second transition state in the aqueous cleavage of the Si-O bond of SiH2(OSiH3)-OSiH3 (a cluster model of hydrogen silsesquioxane) by HF, 3 further explicit waters, etchant at 1 mol/L, associative path; at this point: Si-O breaks and 2 H transfers
functional: ωB97M-V/SMD//B3LYP-D4
Wiberg bond order between the central Si and the leaving O: 0.49
IAO charge on the central Si atom: 1.38 e
net atomic charge of the leaving O from IAO population analysis: -1.00 e

one fluorine atom per cell adsorbed on Os₂Al₃-type Ru₂Al₃(110), 155 Å² surface supercell
functional: r²SCAN + Boltzmann transport
remark: this method missed its lab check on pure metals
fraction of drift momentum lost in surface scattering, 1 - p (0 if specular): 0.550
resistivity size-effect coefficient per surface, Δρ × t, thick-film limit, average over current directions: 28.00 μΩ cm nm
thickness-normalized surface resistivity contribution, Δρ·t per surface, thick film, [1-10] current direction: 19.81 μΩ cm nm
thickness-normalized surface resistivity contribution, Δρ·t per surface, thick film, [001] current direction: 36.17 μΩ cm nm
σ_diff per defect: 20.4 Å²
surface-defect resistivity increase times thickness, referred to the clean surface, per 1 nm⁻² of defects: 10.38 μΩ cm nm

clean TiN (100) facet, HfCl4 adsorbed on a full inhibitor layer of acetic acid (bound by AcOH → C2H3O2* + ½ H2; 5.6 per nm²), in-plane cell area 1.78 nm², pressure of the gas 10 Pa
functional: transition-state theory on rev-vdW-DF2//r²SCAN+rVV10
remark: not checked against measurements; with estimated vibrations
base-10 logarithm of the equilibrium fractional coverage of the intact adsorbate at 250 °C, without reactions: -10.7

the gas-phase dissociative ionization e⁻ + Ni(CO)3(OH2) → Ni(CO)2(OH2)⁺ + CO + 2 e⁻
functional: ωB97M-V//ωB97X-D3(BJ)
remark: not checked against measurements; far from the other functionals; the double hybrid and the other functionals disagree
thermochemical threshold at 0 K: 7.43 eV

aqueous SiH(SiH₃)₂-H + HF₂⁻ reaction (Si-H cleavage, Si cluster model), 1 M etchant, 3 more waters treated explicitly, associative channel
functional: r²SCAN-D4/SMD//B3LYP-D4
remark: this method missed its lab check
complexation free energy at 25 °C (reactant complex minus separated reactants): 29.4 kJ/mol
ΔG‡(TS1) relative to separated reactants (Si–F formation + 2 H transfers, 25 °C): 65.6 kJ/mol
ΔG(INT) vs. separated reactants (adduct, 25 °C): 60.7 kJ/mol
ΔG‡ of TS2 (Si–H scission with H transfer, 25 °C) measured from the separated reactants: 67.4 kJ/mol
ΔG of the product complex vs. separated reactants (25 °C): -37.8 kJ/mol

a-GaZnO (Ga:Zn = 1:2), Zn atom (bonded to 4 O; 2.72 Å from the defect) at interstitial H (charge +1; as a hydroxyl; nearest metals Ga at 2.4 Å, Zn at 2.4 Å, Zn at 2.4 Å, Zn at 2.7 Å and Zn at 2.9 Å)
functional: r2SCAN meta-GGA
remark: such values missed their lab check; a learned potential made the glass; includes a lasting rearrangement of the glass
C_Q(⁶⁷Zn): 30.8 MHz
electric-field-gradient (EFG) asymmetry η: 0.86

amorphous SiCN:H dielectric whose H atomic fraction is 21% (represented by Si₄₆N₃₂C₂₆H₂₈), one Cl2 molecule, energetically preferred site in one glass model, centered 2.6 Å from the nearest atom of the unperturbed network, closest approach Cl–H at 2.38 Å
functional: PBE0-D3(BJ) on r²SCAN+rVV10 geometries
remark: not checked against measurements; the glass is a bond-switching model; for the intact gas, which may also react with the glass
incorporation energy relative to the isolated gas species (negative if bound): -0.62 eV

polar orthorhombic Hf₀.₅Zr₀.₅O₂ (space group Pca2_1) with 6.25% of the cations replaced by La and 3.12% of the anions replaced by F, stress-free cell, one SQS of composition Hf₁₅Zr₁₅La₂O₆₂F₂, uniform +P to -P reversal, polar ↔ spacer layers
functional: HSE06 on r²SCAN+rVV10 geometries
remark: not checked against measurements; the band's highest image may be no saddle; may be too low, as this method's own top may lie elsewhere; another path to the same state is lower
ferroelectric switching barrier: 36.5 meV per formula unit

dizinc stannate in P4₁22, #91, Bi(Zn), Wyckoff 4c, CN = 4 (O), d_avg = 1.99 Å, growth conditions minimizing the formation energy, with μ_Bi − μ_Bi(element) = 0 eV and μ_Zn − μ_Zn(element) = -1.03 eV
functional: r²SCAN with HSE06 band edges
remark: not checked against measurements
formation energy at the VBM for charge state +2: -2.36 eV
formation energy at the VBM for charge state +1: -1.54 eV
formation energy with the Fermi level at midgap: 0.10 eV

amorphous mixed oxide of indium, gallium and zinc in the atomic proportions 1:3:6, O atom (bonded to 2 Ga and 1 Zn at 1.86 to 1.99 Å), defect-free, melt-quenched sample 3
functional: r2SCAN meta-GGA
remark: such values missed their lab check; a learned potential made the glass
C_Q(¹⁷O): 5.64 MHz
electric-field-gradient (EFG) asymmetry η: 0.26

amorphous InGaZnO4 of low density (5.24 g/cm³), In atom (bonded to 5 O; 3.56 Å from the defect) at interstitial H (charge -1; as H on metal; nearest metals Zn at 1.6 Å, Zn at 1.7 Å, Ga at 3.0 Å, In at 3.1 Å and Zn at 3.1 Å)
functional: r2SCAN meta-GGA
remark: such values missed their lab check, which had only other elements; a learned potential made the glass; usually not the lowest form at this charge; includes a lasting rearrangement of the glass
quadrupole coupling constant C_Q of ¹¹⁵In: 215 MHz
electric-field-gradient (EFG) asymmetry η: 0.28

fluorinated α-Al2O3(1-102), with 8.2 terminal F and 8.2 bridging F per nm², etch step *AlF3 + HCl(g) → *AlF3-Cl + H (on 1 O) (HCl splitting its H-Cl bond), simulation box with 1.22 nm² in-plane area
functional: RPBE//r²SCAN+rVV10
remark: not checked against measurements; the surface is metastable, as it has a lower form
ΔE_ads prior to reaction (< 0 when bound): 0.19 eV

the gas-phase dissociative electron attachment e⁻ + TaCl2(NMe2) → TaCl2 + NMe2⁻
functional: PBE0-D3(BJ)//ωB97X-D3(BJ)
remark: not checked against measurements; a ground state's spin is unsure
thermochemical threshold at 0 K: 3.48 eV

pair of neutral Fe and Mo atoms in vacuum, lowest-energy state found, with respect to the isolated atoms
functional: scalar-relativistic MP2
remark: not checked against measurements; less sure, as one determinant describes the pair poorly; far from CCSD(T), as second order isn't enough
pair interaction energy at an interatomic distance of 1.3 Å: 10.46 eV
pair interaction energy at an interatomic distance of 1.4 Å: 1.325 eV
pair interaction energy at an interatomic distance of 1.5 Å: -2.497 eV
pair interaction energy at an interatomic distance of 1.6 Å: -2.880 eV

gas-phase dissociative ionization e⁻ + BF3(NHMe2) → BF3⁺ + HNMe2 + 2 e⁻
functional: CCSD(T)//ωB97X-D3(BJ)
remark: not checked against measurements
thermochemical threshold at 0 K: 16.85 eV

gaseous Mo(NtBu)(NMe2)2, name: (tert-butylimido)bis(dimethylamido)molybdenum
functional: r²SCAN-D4//ωB97X-D3(BJ)
remark: a ground state's spin is unsure
triplet energy relative to the singlet (without ZPE): 0.02 eV